First-principles data

δ′-dititanium nitride by r²SCAN, for the best-conducting or the mean polarisation (remark: above a zero of ε1 at 0.51 eV that is too damped to count) => ħω_p of the lowest plasmon (most conductive polarisation or polarisation average) 14.97 eV
orthorhombic NbReSi (space group Ima2, #46) by r²SCAN, for the best-conducting or the mean polarisation (remark: above a zero of ε1 at 0.13 eV that is too damped to count) => ħω_p of the lowest plasmon (most conductive polarisation or polarisation average) 22.83 eV
triclinic MnFe4Ga (space group P-1, #2) by r²SCAN, for the best-conducting or the mean polarisation (remark: above a zero of ε1 at 6.27 eV that is too damped to count) => ħω_p of the lowest plasmon (most conductive polarisation or polarisation average) 15.97 eV
tetragonal HfGeS (space group P4/nmm, #129) by r²SCAN, for the best-conducting or the mean polarisation (remark: above a zero of ε1 at 1.19 eV that is too damped to count) => ħω_p of the lowest plasmon (most conductive polarisation or polarisation average) 20.02 eV
tetragonal ScMg2Sn (space group I4/mmm, #139) by r²SCAN+rVV10, for the best-conducting or the mean polarisation => ħω_p of the lowest plasmon (most conductive polarisation or polarisation average) 13.16 eV
Y3Ge7 (space group Cmmm) by r²SCAN, for the best-conducting or the mean polarisation => ħω_p of the lowest plasmon (most conductive polarisation or polarisation average) 16.01 eV
ThCo2Ga3 (space group P6/mmm) by r²SCAN, for the best-conducting or the mean polarisation (remark: above a zero of ε1 at 2.25 eV that is too damped to count) => ħω_p of the lowest plasmon (most conductive polarisation or polarisation average) 14.99 eV
orthorhombic Zr3AlN (space group Cmcm, #63) by r²SCAN, for the best-conducting or the mean polarisation (remark: above a zero of ε1 at 2.05 eV that is too damped to count) => ħω_p of the lowest plasmon (most conductive polarisation or polarisation average) 16.59 eV
monoclinic Sc3Te2Se (space group C2/m, #12) by r²SCAN, for the best-conducting or the mean polarisation (remark: above a zero of ε1 at 0.22 eV that is too damped to count) => ħω_p of the lowest plasmon (most conductive polarisation or polarisation average) 17.18 eV
orthorhombic ScCrC2 (space group Pmmn, #59) by r²SCAN, for the best-conducting or the mean polarisation (remark: above a zero of ε1 at 0.44 eV that is too damped to count) => ħω_p of the lowest plasmon (most conductive polarisation or polarisation average) 10.96 eV
tetragonal Ta4MoC4 (space group I4/m, #87) by r²SCAN, for the best-conducting or the mean polarisation (remark: above a zero of ε1 at 2.17 eV that is too damped to count) => ħω_p of the lowest plasmon (most conductive polarisation or polarisation average) 23.78 eV
orthorhombic La4SnTe3 (space group Cmmm, #65) by r²SCAN, for the best-conducting or the mean polarisation (remark: above a zero of ε1 at 1.09 eV that is too damped to count) => ħω_p of the lowest plasmon (most conductive polarisation or polarisation average) 13.56 eV
tetragonal ThBiSb (space group P4/nmm, #129) by r²SCAN, for the best-conducting or the mean polarisation (remark: above a zero of ε1 at 1.59 eV that is too damped to count) => ħω_p of the lowest plasmon (most conductive polarisation or polarisation average) 15.16 eV
tetragonal Fe5Al6 (space group I4/mmm, #139) by r²SCAN, for the best-conducting or the mean polarisation (remark: above a zero of ε1 at 0.92 eV that is too damped to count) => ħω_p of the lowest plasmon (most conductive polarisation or polarisation average) 19.62 eV
tetragonal PbGe3 (space group P-4m2, #115) by r²SCAN+rVV10, for the best-conducting or the mean polarisation (remark: above a zero of ε1 at 0.32 eV that is too damped to count) => ħω_p of the lowest plasmon (most conductive polarisation or polarisation average) 14.75 eV
La2Te (space group R-3m) by r²SCAN, for the best-conducting or the mean polarisation (remark: above a zero of ε1 at 0.17 eV that is too damped to count) => ħω_p of the lowest plasmon (most conductive polarisation or polarisation average) 6.09 eV